With r²SCAN ΔSCF on r²SCAN+rVV10 geometries, we obtain for a Mo atom (bonded to O and 4 Cl, and to O of the surface) of intact adsorbed MoOCl4 on clean monoclinic HfO₂(1̄11) surface (coverage 0.76 per nm²) (remark: its lab check passed, but had no case like this; its calibration, in a metal, may not carry over; less sure, as electrons probably drifted into a level that the hole pulls down; functionals disagree widely; less sure for a transition metal in a compound) a Mo 3d5/2 binding energy (referenced to the vacuum level of the adsorbate-free surface, calibrated to one measured line) of 237.92 eV.
Calculations on a Mo atom (bonded to O and 4 Cl, and to O of the surface) of intact adsorbed MoOCl4 on TiO₂(101) (anatase, clean surface) (coverage 0.86 per nm²) with r²SCAN ΔSCF on r²SCAN+rVV10 geometries (remark: its lab check passed, but had no case like this; partly dissociated, with a bond stretched by over 18%; its calibration, in a metal, may not carry over; at best metastable, as a reacted form is lower; less sure, as electrons probably drifted into a level that the hole pulls down; functionals disagree widely; less sure for a transition metal in a compound) yield a Mo 3d5/2 binding energy (referenced to the vacuum level of the adsorbate-free surface, calibrated to one measured line) of 238.32 eV.
With RPBE ΔSCF on r²SCAN+rVV10 geometries, we obtain for a Mo atom (in F5Mo; bonded to 5 F, and to O of the surface) of reacted MoF6 (split into F5Mo (on O and W) and F (on W)) on (110) surface of tungsten with a 2×1 superstructure of oxygen in threefold hollows at half-monolayer coverage (coverage 0.88 per nm²) (remark: its lab check passed, but had no case like this; its calibration, in a metal, may not carry over; other products may be lower; less sure for a transition metal in a compound) a Mo 3d5/2 binding energy (referenced to the Fermi level, calibrated to one measured line) of 230.31 eV.
With PBEsol ΔSCF on r²SCAN+rVV10 geometries, we obtain for a Mo atom (bonded to 5 Cl, and to Al of the surface) of intact adsorbed MoCl5 on bare Al(111) (coverage 0.91 per nm²) (remark: its lab check passed, but had no case like this; may be in another magnetic state; its calibration, in a metal, may not carry over; less sure for a transition metal in a compound) a Mo 3d5/2 binding energy (referenced to the Fermi level, calibrated to one measured line) of 227.74 eV.